Computed values

Q: What does r²SCAN+rVV10 give for oxygen vacancy near the Si4O5N2/Si(001) interface (0.3 Å into the amorphous Si4O5N2 from interface 1, total charge 0, reaction: Si-Si + HF → Si-F + H-Si) (remark: one path at one site in one model; the reactants have a lower arrangement; not checked against measurements)?
A: The energy of the reaction-path starting point relative to the neutral site and HF at infinite separation is 0.61 eV.

Q: What does DFT-r2SCAN give for ordinary Si–O bond in the vicinity of the interface of amorphous HfO2 on amorphous SiO2 (1.3 Å into the amorphous SiO2 from interface 1, total charge 0, reaction: Si-O + HF → Si-F + H-O) (remark: one path at one site in one model; an end point may not be fully relaxed; the path dips below its start; not checked against measurements)?
A: The energy of the reaction-path starting point relative to the neutral site and HF at infinite separation is -0.09 eV.

Task: estimate the HISS result for a normal near-interfacial Si-Si bond in a nitrided-SiO2-on-Si structure ((001) orientation) (1.2 Å into the Si from interface 1, total charge 0, reaction: Si-Si + HF → Si-F + H-Si) (remark: one path at one site in one model; not checked against measurements).
Answer: energy of the reaction-path starting point relative to the neutral site and HF at infinite separation -0.26 eV, transition-state energy relative to the isolated neutral site and gas-phase HF 1.54 eV and formation energy of the final state from the neutral site and gas-phase HF -0.45 eV

Task: estimate the RPBE result for an O vacancy near the interface of SiO2 on a Si0.75Ge0.25(001) layer strained to the Si lattice (0.1 Å into the amorphous SiO2 from interface 1, total charge 0, reaction: Si-Si + HF → Si-F + H-Si) (remark: one path at one site in one model; not checked against measurements).
Answer: energy of the reaction-path starting point relative to the neutral site and HF at infinite separation 0.45 eV, transition-state energy relative to the isolated neutral site and gas-phase HF 2.07 eV and formation energy of the final state from the neutral site and gas-phase HF -0.35 eV